{"formula": "B4 Ga3 P7", "sg": "I-4m2", "case": "substitutional Sn impurity at the B site (Sn_B) (site 1 of 2), Sn doping level: 25%", "xc": "r2SCAN meta-GGA", "calculated widest gap in the density of states around EF [eV]": 0.349, "calculated E_LUMO − E_HOMO [eV]": 0.000}
{"formula": "Ba3 Sn2(1 0 0)", "sg": "P43212", "case": "film 13.1 angstroms in thickness", "xc": "r2SCAN meta-GGA", "surface energy σ [J/m2]": 0.60}
{"formula": "La2 Mg1 O4(1 1 0)", "sg": "Cmce", "case": "film 12.5 angstroms in thickness", "xc": "DFT-LDA", "electron affinity (EA) [eV]": 1.80}
{"formula": "Al1 Ni1 Sc2(1 1 0)", "sg": "P4/mmm", "case": "film 9.1 angstroms in thickness", "xc": "SevenNet-0 (machine-learned potential)", "surface energy σ [J/m2]": 1.20}